DFT results

Q: What does r2SCAN meta-GGA give for Na2In2Se3Te (space group C2)?
A: The mean distance from the Na site to its 4 nearest neighbours is 2.948 Å.

Q: What does r2SCAN meta-GGA give for NaAl₂S₃I (space group #8)?
A: The mean distance from the Na site to its 4 nearest neighbours is 2.888 Å.

Q: What does HSE06 hybrid DFT give for Na2In2S3Se (space group C2)?
A: The mean distance from the Na site to its 4 nearest neighbours is 2.807 Å.

Q: What does DFT (PBEsol) give for NaCdGaTe₃ (space group #8)?
A: The mean distance from the Na site to its 4 nearest neighbours is 3.024 Å.